DFT-PBE run on Na2FeO4 in Cmcm, #63 finished: formation energy per atom = -1.39 eV atom⁻¹ [measured: Na2FeO4 (phase not stated): formation enthalpy -251 kcal/mol]
DFT-r2SCAN run on RhSbO4 in Cmmm, #65 finished: mass per unit volume = 7.18 g/cm^3, energy relative to the most stable decomposition products = 34 meV/atom, energy of cohesion = 4.50 eV atom⁻¹